Simulation summary

Within transition-state theory on ωB97M-V//r2SCAN+rVV10, RuO4 adsorbed on amorphous SiO2 with a surface F density of 4.1 nm⁻² (1.45 nm² surface unit cell, gas-phase pressure of 10 Pa) (remark: not checked against measurements; one patch of a glass that a learned potential made; the slab has a lower form) is found to have a log10 of the equilibrium site occupancy (fraction of sites) by the intact molecule at 250 °C, neglecting reactions of -7.2.

Within transition-state theory on r2SCAN+rVV10, butylsilane adsorbed on a-Al2O3 with a surface OH coverage of 7.2 per nm² (1.11 nm² surface unit cell, gas-phase pressure of 10 Pa) (remark: not checked against measurements; includes a surface proton's move; one patch of a glass that a learned potential made; the slab has a lower form) is found to have a log10 of the equilibrium site occupancy (fraction of sites) by the intact molecule at 250 °C, neglecting reactions of -6.8.

Within transition-state theory on rev-vdW-DF2//r2SCAN+rVV10, HfCl4 adsorbed on a full inhibitor layer of CF3COOH (bound by CF3COOH → C2O2F3* + ½ H2; 6.3 per nm²), less one molecule per cell, on pristine Ru(0001) (1.57 nm² surface unit cell, gas-phase pressure of 10 Pa) (remark: not checked against measurements; with estimated vibrations) is found to have a log10 of the equilibrium site occupancy (fraction of sites) by the intact molecule at 250 °C, neglecting reactions of -11.0.

TaCl5 adsorbed on a full inhibitor layer of (dimethylamino)trimethylsilane (bound by SiMe3(NMe2) → SiC5H14N* + ½ H2; 2.0 per nm²) on pristine W(110) (1.48 nm² surface unit cell, gas-phase pressure of 10 Pa) was studied in transition-state theory on optB88-vdW//r2SCAN+rVV10 (remark: not checked against measurements; it binds more strongly between the inhibitors; with estimated vibrations), where its log10 of the equilibrium site occupancy (fraction of sites) by the intact molecule at 400 °C, neglecting reactions equals -8.6.

Within transition-state theory on ωB97M-V//r2SCAN+rVV10, (cyclopentadienyl)trimethoxohafnium adsorbed on β-Si3N4(0001) with mixed OH/NH termination (6.0 and 6.0 groups per nm², respectively) (1.50 nm² surface unit cell, gas-phase pressure of 10 Pa) (remark: not checked against measurements; the slab has a lower form) is found to have a log10 of the equilibrium site occupancy (fraction of sites) by the intact molecule at 250 °C, neglecting reactions of -5.8.

Within transition-state theory on r2SCAN+rVV10, tris(tert-butoxy)(hydroxy)silane adsorbed on pristine Mo(110) (1.12 nm² surface unit cell, gas-phase pressure of 10 Pa) (remark: crowded by its periodic images; the adsorbed molecule has a nearly broken bond) is found to have a log10 of the equilibrium site occupancy (fraction of sites) by the intact molecule at 250 °C, neglecting reactions of 0.0.

Within transition-state theory on optB88-vdW//r2SCAN+rVV10, butanethiol adsorbed on amorphous MoO3 with 4.1 OH/nm² (model of the native oxide on Mo) (1.46 nm² surface unit cell, gas-phase pressure of 10 Pa) (remark: not checked against measurements; one patch of a glass that a learned potential made) is found to have a log10 of the equilibrium site occupancy (fraction of sites) by the intact molecule at 250 °C, neglecting reactions of -4.5.

Trichloro(cyclopentadienyl)hafnium adsorbed on a full inhibitor layer of (dimethylamino)trimethylsilane (bound by SiMe3(NMe2) + H* → SiC3H9* + C2H7N; 2.5 per nm²) on a-HfO2 with a surface OH coverage of 6.7 per nm² (1.19 nm² surface unit cell, gas-phase pressure of 10 Pa) was studied in transition-state theory on r2SCAN+rVV10 (remark: not checked against measurements; one patch of a glass that a learned potential made; with estimated vibrations), where its log10 of the equilibrium site occupancy (fraction of sites) by the intact molecule at 250 °C, neglecting reactions equals -7.5.

Within transition-state theory on rev-vdW-DF2//r2SCAN+rVV10, MoCl5 adsorbed on a full inhibitor layer of trimethoxy(propyl)silane (bound by Si(nPr)(OMe)3 + H* → SiC5H13O2* + CH4O; 2.3 per nm²) on hydroxylated (-111) surface of monoclinic ZrO2, with 4.5 bridging OH groups per nm² (1.33 nm² surface unit cell, gas-phase pressure of 10 Pa) (remark: not checked against measurements; with estimated vibrations) is found to have a log10 of the equilibrium site occupancy (fraction of sites) by the intact molecule at 400 °C, neglecting reactions of -10.6.

Tetrakis(dimethylamido)hafnium adsorbed on a full inhibitor layer of ethanol (bound by EtOH + OH* → C2H5O* + H2O; 5.6 per nm²) on Cu2O(100) surface bearing 5.6 bridging OH groups per nm², representing the native oxide of copper (1.43 nm² surface unit cell, gas-phase pressure of 10 Pa) was studied in transition-state theory on optB88-vdW//r2SCAN+rVV10 (remark: not checked against measurements; with estimated vibrations), where its log10 of the equilibrium site occupancy (fraction of sites) by the intact molecule at 250 °C, neglecting reactions equals -8.5.

MoO2Cl2 adsorbed on pristine Pt(111) (1.07 nm² surface unit cell, gas-phase pressure of 10 Pa) was studied in transition-state theory on rev-vdW-DF2//r2SCAN+rVV10 (remark: this method missed its lab check on desorption; its electronic state is in doubt; the adsorbed molecule has a nearly broken bond), where its log10 of the equilibrium site occupancy (fraction of sites) by the intact molecule at 250 °C, neglecting reactions equals -2.9.

Within transition-state theory on rev-vdW-DF2//r2SCAN+rVV10, trimethoxy(propyl)silane adsorbed on bare TiN(100) (1.16 nm² cell, gas at 10 Pa) (remark: not checked against measurements; crowded by its periodic images) is found to have a log10 of the equilibrium site occupancy (fraction of sites) by the intact molecule at 250 °C, neglecting reactions of -0.6.